At the DFT (r2SCAN) level, CrMnPd6 (P4/mmm, tetragonal) shows a number of electrons in occupied 3d states per Cr atom of 4.8, a DOS-weighted average of E − E_F over occupied Cr 3d states of -1.81 eV, a number of electrons in occupied 3d states per Mn atom of 5.4, a DOS-weighted average of E − E_F over occupied Mn 3d states of -3.00 eV, a number of electrons in occupied 4d states per Pd atom of 9.4 and a DOS-weighted average of E − E_F over occupied Pd 4d states of -2.75 eV.
At the DFT (r2SCAN) level, KLi6RuO6 (R-3m) shows a number of electrons in occupied 3p states per K atom of 5.9, an occupied K 3p band center relative to the valence band maximum of -13.09 eV, a number of electrons in occupied 4d states per Ru atom of 5.5, an occupied Ru 4d band center relative to the valence band maximum of -3.80 eV, a number of electrons in occupied 2p states per O atom of 5.2 and an occupied O 2p band center relative to the valence band maximum of -2.15 eV.
At the r2SCAN+rVV10 level, Bi2K3LaTe6 (C2/m, monoclinic) shows a number of electrons in occupied 3p states per K atom of 6.0, an occupied K 3p band center relative to the valence band maximum of -13.41 eV, a number of electrons in occupied 5d states per La atom of 1.8, a number of electrons in occupied 4f states per La atom of 0.2, an occupied La 4f band center relative to the valence band maximum of -0.51 eV and a number of electrons in occupied 6s states per Bi atom of 2.0.
At the r2SCAN+rVV10 level, C20H12Cl2N2Pd (P-1, triclinic) shows a number of electrons in occupied 2p states per C atom of 2.8, an occupied C 2p band center relative to the valence band maximum of -5.08 eV, a number of electrons in occupied 3p states per Cl atom of 5.6 and an occupied Cl 3p band center relative to the valence band maximum of -1.74 eV.
According to DFT (r2SCAN), Ta4VMo3 (Pmmm) has a number of electrons in occupied 5d states per Ta atom of 3.9, a DOS-weighted average of E − E_F over occupied Ta 5d states of -2.07 eV, a number of electrons in occupied 3d states per V atom of 3.8, a DOS-weighted average of E − E_F over occupied V 3d states of -1.56 eV, a number of electrons in occupied 4d states per Mo atom of 5.4 and a DOS-weighted average of E − E_F over occupied Mo 4d states of -2.02 eV.
According to DFT (r2SCAN), RbOH (P21/m) has a number of electrons in occupied 4p states per Rb atom of 6.0, an occupied Rb 4p band center relative to the valence band maximum of -9.33 eV, a number of electrons in occupied 2p states per O atom of 5.2, an occupied O 2p band center relative to the valence band maximum of -1.30 eV, a number of electrons in occupied 1s states per H atom of 0.3 and an occupied H 1s band center relative to the valence band maximum of -4.19 eV.
At the DFT (r2SCAN) level, BBi3O6 (Pnma, orthorhombic) shows a number of electrons in occupied 2p states per O atom of 5.0 and an occupied O 2p band center relative to the valence band maximum of -3.26 eV.
According to DFT (r2SCAN), Cu5NiPt2 (Pbam, orthorhombic) has a number of electrons in occupied 3d states per Ni atom of 8.8, a DOS-weighted average of E − E_F over occupied Ni 3d states of -1.56 eV, a number of electrons in occupied 5d states per Pt atom of 9.2, a DOS-weighted average of E − E_F over occupied Pt 5d states of -3.28 eV, a number of electrons in occupied 3d states per Cu atom of 9.8 and a DOS-weighted average of E − E_F over occupied Cu 3d states of -2.60 eV.